Simulation summary

1. HfSn3TeS7 in Pm: r2SCAN+D3(BJ) atomic volume 24.4 Å3/atom
2. RbMgCrI6 in P312: PBEsol atomic volume 41.1 Å3/atom
3. Sc3IrRhPb in I4/mmm, I4/mmm order with 100% unlike pairs: PBEsol atomic volume 18.8 Å3/atom
4. ScPtCuSn in F-43m: PBEsol atomic volume 16.7 Å3/atom